Simulation summary

| compound | space group | theory | result |
|---|---|---|---|
| BaInAlTe4 | P4/nbm | r2SCAN | average volume per atom 38.2 A^3/atom |
| rhombohedral O12 Sc6 Te1 | R3̄, #148 | a search for surface states (r2SCAN) | theoretical band gap narrowing due to unoccupied surface states 0.17 eV; theoretical intrusion of filled surface bands into the bulk gap 0.25 eV; theoretical combined extension of occupied and unoccupied surface states into the gap 0.42 eV |
| rhombohedral Ir1 Mg3 O6 | R3̄, #148 | r2SCAN | bulk elastic modulus 144 GPa |
| BaLa2ZnO5 | I4/mcm | r2SCAN+U ΔSCF, scaled to measurement | est. first 4f-to-5d transition energy of Ce(III) in absorption 2.71 eV |